Crystal & Space group & Case & Method & Remark & Substitution energy [eV] \\
\hline
rhombohedral MoWS$_{3}$Se & R3m, No. 160 & Sb$_{\mathrm{Se}}$, -1.5% biaxial strain in the (0001) plane (indexed on the ordered cell), 1 in 4 & rSCAN & doubtful: it includes the strain energy of another functional's geometry & 2.36 \\
trigonal Pt$_{3}$SSe$_{5}$ & P3m1, No. 156 & Cl$_{\mathrm{S}}$, substitution level 1/4 & PBE+D3(BJ) & - & 0.52 \\
trigonal MoWS$_{2}$Se$_{2}$ & P-3m1, No. 164 & Nb$_{\mathrm{W}}$, substitution level 1/6 & r²SCAN+D3(BJ) & - & -1.07 \\
monoclinic ordered MgS$_{0.5}$Te$_{0.5}$ & Cm, No. 8 & Bi$_{\mathrm{Te}}$, +2.4% biaxial strain in the (11-20) plane (indexed on the ordered cell), 1 in 8 & DFT-PBE & - & 2.38 \\
trigonal MoSSe & P-3m1, No. 164 & Cr$_{\mathrm{Mo}}$, -3% biaxial strain in the (0001) plane (indexed on the ordered cell), 1 in 8 & PET-OMat-S+D3(BJ) (machine-learned potential) & - & 0.53 \\
L12 Rh$_{3}$Hf & - & Ti$_{\mathrm{Hf}}$, substitution level 1/8 & DFT-r2SCAN & - & 0.60 \\
fcc Ti & - & Hf$_{\mathrm{Ti}}$, substitution level 1/27 & DFT-PBE & - & 0.21 \\
orthorhombic ordered Hf$_{0.5}$Ti$_{0.5}$Si$_{2}$ & F222, No. 22 & Nb$_{\mathrm{Ti}}$, substitution level 1/6 & RPBE & doubtful: it includes the strain energy of another functional's geometry & -0.15 \\
rhombohedral Al$_{2}$O$_{3}$ & R-3, No. 148 & Ce$_{\mathrm{Al}}$ (site 2 of 3), substitution level 1/16 & DFT-PBE & - & 1.59 \\
cubic GaN & - & Si$_{\mathrm{Ga}}$, substitution level 1/27 & DFT-PBE & - & -0.19 \\
monoclinic AlAg & P2/m, No. 10 & Pd$_{\mathrm{Ag}}$ (next to 10 Ag and 2 Al), substitution level 1/16 & DFT-PBEsol & doubtful: it includes the strain energy of another functional's geometry & -0.69 \\
NbSnTe4 & P2/m & In substituting for Sn, 1 in 4 & MACE-MPA-0 (machine-learned potential) & doubtful: it includes the strain energy of another functional's geometry & -0.01 \\
cubic Ga$_{4}$PN$_{3}$ & P-43m, No. 215 & Se$_{\mathrm{N}}$, substitution level 1/12 & DFT-r2SCAN & doubtful & 0.27 \\
cubic ordered Zr$_{0.25}$Ti$_{0.75}$N & Pm-3m, No. 221 & Mo$_{\mathrm{Zr}}$, substitution level 1/4 & DFT-r2SCAN & - & 2.77 \\
orthorhombic SnTiO$_{4}$ & Cmmm, No. 65 & Zr$_{\mathrm{Ti}}$, substitution level 1/4 & DFT (LDA) & - & -0.91 \\
trigonal Mo$_{2}$S$_{2}$SeTe & P3m1, No. 156 & Bi$_{\mathrm{Te}}$, substitution level 1/4 & PET-OMat-S+D3(BJ) (machine-learned potential) & - & 0.86 \\